{"formula": "tetragonal MnBaGe", "sg": "P4/nmm", "case": "Ca substituting for Ba, 12.5% Ca-doped", "xc": "DFT-LDA", "density of electronic states g(E) within roughly 0.4 eV on either side of the Fermi level [states/eV per atom]": 0.877, "spin polarisation near the Fermi level [%]": -22.87, "M_tot per cell [μB]": 16.43, "largest single-site spin moment (m_max) [μB]": 2.079}
{"formula": "tetragonal CuZrSiP(100) surface", "sg": "P4/nmm", "case": "5.3-Å-thick slab", "xc": "PET-OMat-S (machine-learned potential)", "E_surf [J m⁻²]": 1.8}
{"formula": "tetragonal Cd4MgS4Te", "sg": "I-4m2", "xc": "hybrid DFT (HSE06)", "calculated bandgap [eV]": 1.5}
{"formula": "GaAlBi2", "sg": "P3m1", "case": "(11-20) surface, 6.7 Å film", "xc": "optB88-vdW", "ionization potential (IP) [eV]": 4.6}